Simulation summary

Ta3 Zr1 [Fm-3m] by EAM (force field) -> Hill-averaged shear modulus GH 61.33 GPa, VRH-averaged elastic modulus E 164.4 GPa, elastic tensor component C11 233.4 GPa, elastic tensor component C12 140.2 GPa, elastic tensor component C44 73.70 GPa, νH 0.340
Hf8NiAu3 [P4/mmm] by PET-OMat-S (machine-learned potential) -> Hill-averaged shear modulus GH 51.01 GPa, VRH-averaged elastic modulus E 135.1 GPa, elastic tensor component C11 199.5 GPa, elastic tensor component C12 71.06 GPa, elastic tensor component C13 111.2 GPa, elastic tensor component C33 167.6 GPa
Ba2FePtO6 [Fm-3m] by SevenNet-0 (machine-learned potential) -> Hill-averaged shear modulus GH 63.65 GPa, VRH-averaged elastic modulus E 166.8 GPa, νH 0.310, polycrystalline longitudinal sound velocity 5.500 km s⁻¹, polycrystalline shear wave velocity 2.885 km s⁻¹, Debye temperature ΘD from the average sound velocity 403.5 K
In7P4As3 [R3m], R3m order with 29% unlike pairs by GFN1-xTB (tight binding) -> Hill-averaged shear modulus GH 19.47 GPa, VRH-averaged elastic modulus E 52.79 GPa, elastic tensor component C11 91.27 GPa, elastic tensor component C12 47.99 GPa, elastic tensor component C13 42.92 GPa, elastic tensor component C33 98.21 GPa
PdAu8 [I4/mmm] by MACE-MPA-0 (machine-learned potential) -> Hill-averaged shear modulus GH 25.36 GPa, VRH-averaged elastic modulus E 71.70 GPa, elastic tensor component C11 179.4 GPa, elastic tensor component C12 109.0 GPa, elastic tensor component C13 127.8 GPa, elastic tensor component C33 159.5 GPa
Co3 Mn1 Pd3 Pt1 [P4mm] by PET-OMat-S (machine-learned potential) -> Hill-averaged shear modulus GH 67.31 GPa, VRH-averaged elastic modulus E 174.3 GPa, elastic tensor component C11 194.8 GPa, elastic tensor component C12 119.3 GPa, elastic tensor component C13 112.8 GPa, elastic tensor component C33 196.5 GPa
C1 In2 N2 O2 [P6₃/mmc] by BEEF-vdW -> Hill-averaged shear modulus GH 17.46 GPa, VRH-averaged elastic modulus E 49.97 GPa, elastic tensor component C11 146.0 GPa, elastic tensor component C12 120.1 GPa, elastic tensor component C13 95.56 GPa
TaAl2C2 [P63/mmc] by PET-OMat-S (machine-learned potential) -> Hill-averaged shear modulus GH 76.71 GPa, VRH-averaged elastic modulus E 198.2 GPa, elastic tensor component C11 336.2 GPa, elastic tensor component C12 48.92 GPa, elastic tensor component C13 93.49 GPa, elastic tensor component C33 283.0 GPa
Co1 Hf2 Si2 [C2/m] by SevenNet-0 (machine-learned potential) -> Hill-averaged shear modulus GH 52.87 GPa, VRH-averaged elastic modulus E 143.6 GPa, νH 0.358, polycrystalline longitudinal sound velocity 4.877 km s⁻¹, polycrystalline shear wave velocity 2.293 km s⁻¹, Debye temperature ΘD from the average sound velocity 307.6 K
Cu1 In2 P1 Se2 [I-4m2] by SevenNet-0 (machine-learned potential) -> Hill-averaged shear modulus GH 21.00 GPa, VRH-averaged elastic modulus E 55.65 GPa, elastic tensor component C11 86.82 GPa, elastic tensor component C12 31.42 GPa, elastic tensor component C13 42.21 GPa, elastic tensor component C33 72.33 GPa
Au5NiBi [P4/mmm] by DFT (LDA) (remark: doubtful) -> Hill-averaged shear modulus GH 27.00 GPa, VRH-averaged elastic modulus E 76.00 GPa, νH 0.408
Si1 Ta1 V1 [P4/nmm] by SevenNet-0 (machine-learned potential) -> Hill-averaged shear modulus GH 30.72 GPa, VRH-averaged elastic modulus E 87.52 GPa, elastic tensor component C11 195.0 GPa, elastic tensor component C12 194.1 GPa, elastic tensor component C13 170.9 GPa, elastic tensor component C33 295.6 GPa
Be4 Cd1 S2 Se3 [I-4m2] by DFT-r2SCAN -> Hill-averaged shear modulus GH 42.80 GPa, VRH-averaged elastic modulus E 108.8 GPa, elastic tensor component C11 147.4 GPa, elastic tensor component C12 27.80 GPa, elastic tensor component C13 57.66 GPa
Ba3Ga2O6 [R-3c] by SevenNet-0+D3(BJ) (machine-learned potential) -> Hill-averaged shear modulus GH 21.22 GPa, VRH-averaged elastic modulus E 56.33 GPa, elastic tensor component C11 118.2 GPa, elastic tensor component C12 63.61 GPa, elastic tensor component C13 27.28 GPa, elastic tensor component C33 61.53 GPa
Ge1 Mg1 O6 Sc2 [R3], on the lattice of MgSc2HfO6 by DFT-r2SCAN -> Hill-averaged shear modulus GH 73.76 GPa, VRH-averaged elastic modulus E 182.2 GPa, elastic tensor component C11 253.6 GPa, elastic tensor component C12 94.26 GPa, elastic tensor component C13 41.19 GPa
Cd3 Mg1 Sr2 [Cm] by PET-OMat-S (machine-learned potential) -> Hill-averaged shear modulus GH 10.94 GPa, VRH-averaged elastic modulus E 28.92 GPa, νH 0.322, polycrystalline longitudinal sound velocity 2.921 km s⁻¹, polycrystalline shear wave velocity 1.497 km s⁻¹, Debye temperature ΘD from the average sound velocity 159.9 K
CsInCdCl6 [P312] by DFT-r2SCAN -> Hill-averaged shear modulus GH 6.26 GPa, VRH-averaged elastic modulus E 16.75 GPa, elastic tensor component C11 32.07 GPa, elastic tensor component C12 16.52 GPa, elastic tensor component C13 11.95 GPa
Hf2 Mo1 N2 V1 [Amm2] by PET-OMat-S (machine-learned potential) -> Hill-averaged shear modulus GH 87.17 GPa, VRH-averaged elastic modulus E 230.3 GPa, νH 0.321, polycrystalline longitudinal sound velocity 5.493 km s⁻¹, polycrystalline shear wave velocity 2.820 km s⁻¹, Debye temperature ΘD from the average sound velocity 395.6 K
Ag4 In1 [R-3m] by MACE-MPA-0 (machine-learned potential) -> Hill-averaged shear modulus GH 15.52 GPa, VRH-averaged elastic modulus E 43.23 GPa, elastic tensor component C11 89.43 GPa, elastic tensor component C12 62.74 GPa, elastic tensor component C13 49.53 GPa, elastic tensor component C33 102.3 GPa
Hg2 Mg1 Te5 Zn2 [Cm] by PET-OMat-S (machine-learned potential) -> Hill-averaged shear modulus GH 16.03 GPa, VRH-averaged elastic modulus E 41.95 GPa, νH 0.308, polycrystalline longitudinal sound velocity 3.115 km s⁻¹, polycrystalline shear wave velocity 1.641 km s⁻¹, Debye temperature ΘD from the average sound velocity 169.8 K
In1 S1 Sb1 [C2/m] by MACE-MPA-0+D3(BJ) (machine-learned potential) -> Hill-averaged shear modulus GH 10.48 GPa, VRH-averaged elastic modulus E 27.20 GPa, νH 0.297
Cu3 Ta5 [P4/mmm] by PET-OMAD-S (machine-learned potential) -> Hill-averaged shear modulus GH 52.94 GPa, VRH-averaged elastic modulus E 144.8 GPa, elastic tensor component C11 287.6 GPa, elastic tensor component C12 134.1 GPa, elastic tensor component C13 129.4 GPa, elastic tensor component C33 275.1 GPa
Sn1 Te5 Zn4 [R-3m] by PET-OMAD-S (machine-learned potential) -> Hill-averaged shear modulus GH 25.16 GPa, VRH-averaged elastic modulus E 65.76 GPa, elastic tensor component C11 88.79 GPa, elastic tensor component C12 39.10 GPa, elastic tensor component C13 41.57 GPa, elastic tensor component C33 88.27 GPa
Pb1 Se6 Zn5 [P3m1] by SevenNet-0 (machine-learned potential) -> Hill-averaged shear modulus GH 13.89 GPa, VRH-averaged elastic modulus E 38.12 GPa, elastic tensor component C11 75.63 GPa, elastic tensor component C12 38.33 GPa, elastic tensor component C13 32.20 GPa, elastic tensor component C33 90.97 GPa